First-principles data

According to GGA-PBEsol, ordered ZnSe$_{0.8}$Te$_{0.2}$ (I4/mmm) has a formation energy per atom of -0.34 eV atom⁻¹. According to HSE06, Cu$_4$InPd (F$\bar{4}$3m) (remark: doubtful: it includes the strain energy of another functional's geometry) has a formation energy per atom of -0.16 eV atom⁻¹.